Computed values

* HCHO* dissociation to HCO* + H* at the (110) surface of tungsten: r2SCAN+rVV10//rev-vdW-DF2 (remark: the same calculation in rev-vdW-DF2 missed its lab check) activation energy from the adsorbed reactant 0.34 eV, E<sub>TS</sub> relative to the gas-phase reactant -2.51 eV
* fluorine substituting for oxygen in amorphous InGaZnO<sub>4</sub> with a low density of 5.53 g/cm³, O site, original bond lengths Ga–O 1.86 Å, Zn–O 1.94 Å, In–O 2.32 and 2.40 Å: DFT-r2SCAN (remark: a learned potential made the glass; not checked against measurements; one site in one model) energy change on filling the oxygen vacancy from ½F<sub>2</sub> (charge 0 before and +1 after, Fermi level at the conduction band edge, negative if favourable) -4.74 eV, energy change on filling the oxygen vacancy from ½F<sub>2</sub> (charge +2 before and +1 after, Fermi level at the conduction band edge, negative if favourable) -4.42 eV